Computed values

According to r2SCAN, for its lowest face, V$_{4}$GaC$_{3}$ (P6$_{3}$/mmc) has a surface energy γ of 2.02 J/m^2 and a Φ of 4.23 eV.
According to r2SCAN, for its lowest face, Ti3AlC2 (P63/mmc) has a surface energy γ of 2.12 J/m^2 and a Φ of 4.52 eV.
At the r2SCAN+rVV10, for its lowest face level, GeO (P212121) shows a surface energy γ of 0.43 J/m^2 and an ionisation energy (IE) for this crystal face of 5.59 eV.
According to r2SCAN+rVV10, for its lowest face, LaMn$_{2}$GeN (Cmcm) has a surface energy γ of 1.35 J/m^2 and an ionisation energy (IE) for this crystal face of 3.74 eV.
According to r2SCAN, for its lowest face, CaAuGe (Pnma) has a surface energy γ of 0.77 J/m^2 and a Φ of 2.95 eV.
According to r2SCAN, for its lowest face, Mg6Ir (Cmcm) has a surface energy γ of 0.85 J/m^2 and a Φ of 3.40 eV.
According to r2SCAN, for its lowest face, Sr$_{3}$Mn$_{2}$O$_{7}$ (I4/mmm) has a surface energy γ of 0.63 J/m^2 and an ionisation energy (IE) for this crystal face of 3.63 eV.
At the r2SCAN+rVV10, for its lowest face level, Ni$_{2}$BiTe (P$\bar{6}$m2) shows a surface energy γ of 0.58 J/m^2 and a Φ of 4.35 eV.
According to r2SCAN, for its lowest face, Y$_{5}$Ge$_{3}$C (P6$_{3}$/mcm) has a surface energy γ of 1.07 J/m^2 and a Φ of 2.48 eV.
According to r2SCAN, for its lowest face, epsilon-CoSi has a surface energy γ of 2.11 J/m^2 and a Φ of 4.56 eV. In experiments on it, the work function is 4.87 eV (polycrystal).
According to r2SCAN, for its lowest face, Rh$_{2}$IrTe$_{6}$ (C2/m) has a surface energy γ of 0.51 J/m^2 and a Φ of 5.10 eV.
According to r2SCAN, for its lowest face, Sc6S5 (C2/m) has a surface energy γ of 0.70 J/m^2 and a Φ of 2.80 eV.
According to r2SCAN+rVV10, for its lowest face, CaPb$_{2}$ (I4$_{1}$/amd) has a surface energy γ of 0.52 J/m^2 and a Φ of 3.06 eV.
At the r2SCAN, for its lowest face level, Hf3V2Ge3 (P63/mcm) shows a surface energy γ of 1.87 J/m^2 and a Φ of 4.84 eV.
At the r2SCAN+rVV10, for its lowest face level, Sc4HfN4 (R-3m) shows a surface energy γ of 1.63 J/m^2 and a Φ of 2.47 eV.
According to r2SCAN, for its lowest face, Ni$_{2}$InO$_{4}$ (Fd$\bar{3}$m) has a surface energy γ of 1.17 J/m^2 and a Φ of 4.98 eV.
According to r2SCAN+rVV10, for its lowest face, Sr2Au3Hg (Cm) has a surface energy γ of 0.74 J/m^2 and a Φ of 2.82 eV.
According to r2SCAN, for its lowest face, HfTi$_{4}$N$_{6}$ (Cmcm) has a surface energy γ of 1.66 J/m^2 and a Φ of 3.14 eV.
At the r2SCAN+rVV10, for its lowest face level, LaSnBi (Cmcm) shows a surface energy γ of 0.88 J/m^2 and a Φ of 3.78 eV.
At the r2SCAN, for its lowest face level, Ta$_{4}$N$_{5}$ (I4/m) shows a surface energy γ of 1.53 J/m^2 and a Φ of 2.92 eV.
According to r2SCAN+rVV10, for its lowest face, AgGaTe$_{2}$ (I$\bar{4}$2d) has a surface energy γ of 0.40 J/m^2 and an ionisation energy (IE) for this crystal face of 5.39 eV.
At the r2SCAN, for its lowest face level, MgIr$_{6}$Al$_{5}$ (Immm) shows a surface energy γ of 2.26 J/m^2 and a Φ of 4.90 eV.
According to r2SCAN, for its lowest face, GdRu$_{2}$Si (Cmcm) has a surface energy γ of 1.68 J/m^2 and a Φ of 4.05 eV.
At the r2SCAN+U, for its lowest face level, α-Sr$_{2}$VO$_{4}$ (I4/mmm) shows a surface energy γ of 0.67 J/m^2 and an ionisation energy (IE) for this crystal face of 2.17 eV.
According to r2SCAN, for its lowest face, ZrPdCu (I4mm) has a surface energy γ of 1.57 J/m^2 and a Φ of 4.18 eV.
According to r2SCAN+rVV10, for its lowest face, SnSb$_{3}$ (R$\bar{3}$m) has a surface energy γ of 0.37 J/m^2 and a Φ of 4.73 eV.
At the r2SCAN, for its lowest face level, Hf$_{5}$Ge$_{3}$B (P6$_{3}$/mcm) shows a surface energy γ of 1.73 J/m^2 and a Φ of 4.46 eV.
According to r2SCAN, for its lowest face, HfZr$_{5}$N$_{5}$ (C2/m) has a surface energy γ of 1.65 J/m^2 and a Φ of 2.56 eV.
At the r2SCAN, for its lowest face level, NiAs$_{2}$O$_{6}$ (P$\bar{3}$1m) shows a surface energy γ of 0.90 J/m^2 and an ionisation energy (IE) for this crystal face of 6.57 eV.
At the r2SCAN+U, for its lowest face level, MgMo2O4 (Fd-3m) shows a surface energy γ of 1.68 J/m^2 and an ionisation energy (IE) for this crystal face of 4.00 eV.
According to r2SCAN, for its lowest face, rocksalt ScN (Fm$\bar{3}$m) has a surface energy γ of 1.36 J/m^2 and an ionisation energy (IE) for this crystal face of 3.69 eV.
At the r2SCAN, for its lowest face level, MnP-type NiSi (Pnma) shows a surface energy γ of 1.73 J/m^2 and a Φ of 4.79 eV. Experiment gives it a work function of 4.82 eV.